DFT results

Compound	Symmetry	Functional	Average hole effective mass [m₀]
Li₂PbO₃ (lithium metaplumbate)	C2/c, #15	r2SCAN, averaged at 300 K	1.641
Sn₂K₂O₃	I2₁3, #199	r2SCAN+rVV10, averaged at 300 K	0.25
Lu₂O₂IBr	P4/nmm, #129	r2SCAN, averaged at 300 K	0.69
coesite (silicon(IV) oxide)	C2/c, #15	r2SCAN, averaged at 300 K	3.60
MoTaSe₃Cl	P3m1, #156	r2SCAN+D4, averaged at 300 K	2.12
LiMnSb	P4/nmm	r2SCAN, averaged at 300 K	0.77
Y2O2(CN2)	P63/mmc	r2SCAN, averaged at 300 K	2.83
HgTl₂S₂	Pbam, #55	r2SCAN+rVV10, averaged at 300 K	1.29
CrBO₃ (chromium orthoborate)	R-3c, #167	r2SCAN+U+rVV10, averaged at 300 K	3.01
FeSbO₄ (ferric antimonate)	Cmmm, #65	r2SCAN, averaged at 300 K	2.092
Y₂AgKS₄	R-3m, #166	r2SCAN, averaged at 300 K	1.798
InSbSe	P3m1	r2SCAN+rVV10, averaged at 300 K	0.14